With rev-vdW-DF2, we obtain for monoclinic SnCdSSe (Pm) (-1.5% (001) biaxial strain) a cell length a of 4.076 angstrom, a unit-cell parameter b of 4.051 angstrom, a cell parameter along the c axis of 11.46 angstrom, a calculated density of 6.003 g cm⁻³, a mean nearest-neighbour distance of 2.769 angstrom and a minimum first-shell distance around S of 2.766 angstrom.